Task: estimate the DFT-r2SCAN result for a F interstitial in wurtzite GaN [P6_3mc, No. 186] (charge +1, C1 symmetry, local vibrational mode: the highest of 2, mainly a stretch of N-F) (remark: may lie within the host's longitudinal optical band).
Answer: mode kinetic energy fraction on the defect F 0.47, normalized kinetic energy distribution (KED) weight in the mode for a neighboring N atom 1.52 Å away from the defect's F 0.32, fraction of the mode's kinetic energy on a nearby N atom 0.09 and vibration angle of the defect's F atom with respect to the c-axis 10 deg